Computed values

PBE+D3(BJ) gives Li3SI [R3] an electron effective mass of 0.34 electron masses.
DFT-PBE gives Al2AgCuCl8 [P-4] an electron effective mass of 0.48 electron masses.
DFT-r2SCAN predicts that tetragonal potassium scandium tantalum oxide (KSc₂TaO₆) [No. 99] (remark: doubtful) has an electron effective mass of 0.96 electron masses.
GLLB-SC predicts that wurtzite ZnO [P63mc] has an electron effective mass of 0.24 electron masses. As measured, ZnO (P63mc) has an electron mass of 0.24 m_e (298 K).
WC predicts that Ga3AlP3As [Cm] (-1.5% uniaxial strain along [010]) has an electron effective mass of 0.39 electron masses.
PBE+D3 gives an ultrathin sheet of Bi₂SeTe₂ (+0.75% biaxial strain in its plane) an electron effective mass of 0.09 electron masses.
LAK predicts that tetragonal sodium bismuth titanium oxide (NaBiTi₂O₆) [No. 99] (remark: doubtful) has an electron effective mass of 0.95 electron masses.
DFT-PBE gives rhombohedral BaCl₂F₂Zn [No. 166] an electron effective mass of 0.73 electron masses.
DFT-PBE predicts that monoclinic strontium aluminum hafnium oxide (SrAl₆HfO₁₂) [No. 5] (+1.5% biaxial strain in the (001) plane) has an electron effective mass of 0.62 electron masses.
DFT-PBEsol predicts that spinel GeNi₂O₄ (+1.5% biaxial strain in the (001) plane, other dimensions held) (remark: doubtful) has an electron effective mass of 0.76 electron masses.
PBE+D3(BJ)-ATM predicts that tetragonal GeO₂ (-1% biaxial strain in the (001) plane) has an electron effective mass of 0.22 electron masses.
DFT-PBEsol predicts that monoclinic Be₃S₄Se₂Zn₃ [No. 8] (+1% uniaxial strain along [001], other dimensions held) has an electron effective mass of 0.20 electron masses.